According to PBEsol ΔSCF on r²SCAN+rVV10 geometries, α-quartz SiO2(0001) with 9.7 F per nm² (remark: its lab check passed, but had no case like this) has a core-level Si 2p3/2 binding energy (interior line, about 5 Å deep, from the vacuum level, calibrated to one measured line) of 109.40 eV and a core-level O 1s binding energy (interior line, about 5 Å deep, from the vacuum level, calibrated to one measured line) of 538.93 eV.
According to r²SCAN ΔSCF on r²SCAN+rVV10 geometries, a surface Si atom (bonded to H and 2 Si, and to Ga of the adsorbate; 0.1 Å above the adsorbate-free surface's top heavy atom) beside reacted GaCl3 (inserted into a surface Si-Si bond) on (2×1)-reconstructed Si(100) surface with each dimer atom capped by one H (surface coverage 0.85 nm⁻²) (remark: its lab check passed, but had no case like this; other products may be lower) has a core-level Si 2p3/2 binding energy (from the vacuum level of the adsorbate-free surface, calibrated to one measured line) of 104.02 eV, a core-level Si 2p3/2 binding-energy shift (relative to the substrate's own line) of 0.17 eV, an initial-state part of the Si 2p3/2 shift (relative to the substrate's own line) of -0.12 eV and a final-state (screening) part of the Si 2p3/2 shift (relative to the substrate's own line) of 0.29 eV.
According to PBEsol ΔSCF on r²SCAN+rVV10 geometries, a Si atom (in Cl3Si; bonded to 3 Cl, and to O of the surface) of reacted SiCl4 (split into Cl3Si (on O) and Cl (with no bond to the surface)) on AlN(10-10), with one OH on each top Al and one H on each top N (coverage 1.08 per nm²) (remark: its lab check passed, but had no case like this; the surface is metastable, as it has a lower form; other products may be lower) has a core-level Si 2p3/2 binding energy (from the vacuum level of the adsorbate-free surface, calibrated to one measured line) of 107.55 eV.
According to r²SCAN ΔSCF on r²SCAN+rVV10 geometries, a Si atom (in C6H15O3Si; bonded to 3 O, and to O of the surface) of the adsorbed product of the step O-H* + Si(OEt)4 → O-Si(OEt)3* + EtOH on (0001)-oriented α-Al₂O₃ with its surface hydroxylated to 15.3 bridging OH per nm² (surface coverage 0.73 nm⁻²) (remark: its lab check passed, but had no case like this; the product may have lower forms) has a core-level Si 2p3/2 binding energy (from the vacuum level of the adsorbate-free surface, calibrated to one measured line) of 106.82 eV.